Calculated properties

[r2SCAN+rVV10] Cs4CaBr6 (space group R-3c): nearest-neighbour Ca–Br distance = 2.91 Å, nearest-neighbour Cs–Br distance = 3.53 Å
[DFT (r2SCAN)] As2 Sr1 Zn1 (space group #139): nearest-neighbour Zn–As distance = 2.55 Å, As–As nearest-neighbor distance = 2.86 Å, nearest-neighbour Sr–As distance = 3.19 Å
[r2SCAN+rVV10] Au1 Ge1 Na1 Te3 (space group #11): nearest-neighbour Au–Te distance = 2.68 Å, nearest-neighbour Ge–Te distance = 2.71 Å, nearest-neighbour Na–Te distance = 3.19 Å
[DFT (r2SCAN)] Al3 Fe1 Ir4 (space group #123): nearest-neighbour Ir–Al distance = 2.59 Å, nearest-neighbour Fe–Ir distance = 2.60 Å
[DFT (r2SCAN)] Al1 Au3 Ca4 (space group #25): nearest-neighbour Au–Al distance = 2.65 Å, Au–Au nearest-neighbor distance = 2.87 Å, nearest-neighbour Ca–Au distance = 3.04 Å
[DFT (r2SCAN)] Fe8 Mn1 (space group #139): Fe–Fe nearest-neighbor distance = 2.42 Å, nearest-neighbour Mn–Fe distance = 2.53 Å
[r2SCAN+rVV10] C11H14N2O3 (space group #1): nearest-neighbour H–N distance = 1.02 Å, nearest-neighbour C–H distance = 1.08 Å, nearest-neighbour C–O distance = 1.23 Å, nearest-neighbour C–N distance = 1.29 Å, C–C nearest-neighbor distance = 1.38 Å
[r2SCAN+rVV10] Rb3 S6 Sc1 Y2 (space group #12): nearest-neighbour Sc–S distance = 2.64 Å, nearest-neighbour Y–S distance = 2.75 Å, nearest-neighbour Rb–S distance = 3.26 Å
[DFT (r2SCAN)] Na5 O16 W4 Y1 (space group #88): nearest-neighbour W–O distance = 1.76 Å, nearest-neighbour Na–O distance = 2.29 Å, nearest-neighbour Y–O distance = 2.36 Å
[DFT (r2SCAN)] Am1 Gd3 S6 (space group #11): nearest-neighbour Gd–S distance = 2.69 Å, nearest-neighbour Am–S distance = 2.86 Å
[r2SCAN+rVV10] Cu1 Gd1 S1 Sr1 Te2 (space group #63): nearest-neighbour Cu–S distance = 2.44 Å, nearest-neighbour Cu–Te distance = 2.63 Å, nearest-neighbour Gd–S distance = 2.79 Å, nearest-neighbour Sr–S distance = 3.06 Å
[DFT (r2SCAN)] Pt2AgSn4 (space group R-3m): nearest-neighbour Pt–Sn distance = 2.70 Å, nearest-neighbour Pt–Ag distance = 2.77 Å
[DFT (r2SCAN)] Sc3Pu(BO3)4 (space group C2): nearest-neighbour B–O distance = 1.37 Å, nearest-neighbour Sc–O distance = 2.06 Å, nearest-neighbour Pu–O distance = 2.39 Å
[DFT (r2SCAN)] Pd2 Se4 V1 (space group #12): nearest-neighbour Pd–Se distance = 2.52 Å, nearest-neighbour V–Se distance = 2.53 Å
[DFT (r2SCAN)] Pd2 Pt3 Zn2 (space group #12): nearest-neighbour Pt–Zn distance = 2.64 Å, nearest-neighbour Pd–Zn distance = 2.66 Å
[DFT (r2SCAN)] C1 Sn1 V3 (space group #63): nearest-neighbour V–C distance = 2.02 Å, nearest-neighbour V–Sn distance = 2.77 Å
[DFT (r2SCAN)] Ca2 La1 S4 Sr1 (space group #10): nearest-neighbour Ca–S distance = 2.86 Å, nearest-neighbour La–S distance = 2.94 Å, nearest-neighbour Sr–S distance = 2.97 Å
[DFT (r2SCAN)] Al1 B2 Ti2 (space group #127): B–B nearest-neighbor distance = 1.74 Å, nearest-neighbour Al–B distance = 2.34 Å, nearest-neighbour Ti–B distance = 2.38 Å
[DFT (r2SCAN)] Y2Au8Ga (space group Immm): nearest-neighbour Au–Ga distance = 2.51 Å, Au–Au nearest-neighbor distance = 2.77 Å, nearest-neighbour Y–Au distance = 2.95 Å
[DFT (r2SCAN)] In3 Mo1 Ni12 (space group #123): nearest-neighbour Mo–Ni distance = 2.50 Å, Ni–Ni nearest-neighbor distance = 2.50 Å, nearest-neighbour Ni–In distance = 2.59 Å
[DFT (r2SCAN)] Cs1 Pt1 Sn2 (space group #63): nearest-neighbour Pt–Sn distance = 2.73 Å, nearest-neighbour Cs–Sn distance = 3.83 Å
[DFT (r2SCAN)] Ag2 Co1 Sc8 (space group #8): nearest-neighbour Sc–Co distance = 2.35 Å, nearest-neighbour Sc–Ag distance = 2.74 Å
[r2SCAN+rVV10] Br2 Rb1 Tl1 (space group #123): nearest-neighbour Rb–Br distance = 3.47 Å, nearest-neighbour Tl–Br distance = 3.47 Å
[DFT (r2SCAN)] K3 S6 Sc1 Zr2 (space group #12): nearest-neighbour Sc–S distance = 2.62 Å, nearest-neighbour Zr–S distance = 2.62 Å, nearest-neighbour K–S distance = 3.11 Å
[DFT (r2SCAN)] Mo2 Nb6 Ta1 (space group #12): nearest-neighbour Nb–Mo distance = 2.77 Å, Nb–Nb nearest-neighbor distance = 2.78 Å, nearest-neighbour Ta–Mo distance = 2.79 Å
[DFT (r2SCAN)] O6 S1 Sr3 (space group #36): nearest-neighbour S–O distance = 1.48 Å, nearest-neighbour Sr–O distance = 2.27 Å
[DFT (r2SCAN)] Y2IrInC (space group P4/mmm): nearest-neighbour Ir–C distance = 1.95 Å, nearest-neighbour Y–C distance = 2.53 Å, nearest-neighbour Y–In distance = 3.20 Å
[r2SCAN+U] Ge1 K1 Np1 O5 (space group #15): nearest-neighbour Ge–O distance = 1.76 Å, nearest-neighbour Np–O distance = 2.07 Å, nearest-neighbour K–O distance = 2.60 Å
[DFT (r2SCAN)] Al3 Nb1 Pt12 (space group #123): nearest-neighbour Pt–Al distance = 2.68 Å, Pt–Pt nearest-neighbor distance = 2.75 Å, nearest-neighbour Nb–Pt distance = 2.77 Å
[DFT (r2SCAN)] Fe3Co4 (space group R3m): nearest-neighbour Fe–Co distance = 2.42 Å, Co–Co nearest-neighbor distance = 2.44 Å
[DFT (r2SCAN)] Ni4 P4 Sc3 (space group #71): nearest-neighbour Ni–P distance = 2.24 Å, nearest-neighbour Sc–P distance = 2.68 Å
[r2SCAN+rVV10] Ce1 Ga1 Te2 (space group #11): nearest-neighbour Ga–Te distance = 2.70 Å, nearest-neighbour Ce–Ga distance = 3.23 Å